{"formula": "AlCu₃Pd₃Fe", "sg": "P4̄m2", "case": "biaxially strained by +2.4% in the (001) plane", "xc": "PET-OMat-S (machine-learned potential)", "energy difference ΔE with respect to the unstrained lattice [meV per atom]": 6.814, "⟨σ∥⟩ (tension positive) [GPa]": 3.124}
{"formula": "ordered CdSnS₀.₅Se₁.₅", "sg": "R3m", "xc": "LDA", "bulk modulus B [GPa]": 70}